First-principles data

According to r2SCAN+rVV10, amorphous Si18Sb19Te63 (at.%) (remark: a learned potential made the glass) has a mean Born charge of Sb of 2.63 e, a mean Born charge of Si of 1.80 e and a mean Born charge of Te of -1.34 e. At the r2SCAN+rVV10 level, amorphous Ge32As20Te20Se28 (at.%) (remark: a learned potential made the glass) shows a harmonic lattice specific heat C_V at 100 K of 0.205 J/g·K, a harmonic lattice specific heat C_V at 150 K of 0.243 J/g·K, a harmonic lattice specific heat C_V at 200 K of 0.262 J/g·K, a harmonic lattice specific heat C_V at 250 K of 0.271 J/g·K, a harmonic lattice specific heat C_V at 300 K of 0.277 J/g·K and a harmonic lattice specific heat C_V at 400 K of 0.283 J/g·K.